Computed values

Cs2KGa9 in I-4m2 was studied in DFT-r2SCAN, where its hole effective mass in the ab plane equals 0.17 m_0 and its m$_h$* along c equals 0.95 m_0. Within r²SCAN+rVV10, Li$_3$LuI$_6$ in #5 is found to have a m$_h$ at 9° to the (100) plane normal of 1.3 m_0, a m$_h$* along b of 1.4 m_0 and an effective mass of holes at 9° to the c-axis of 1.6 m_0.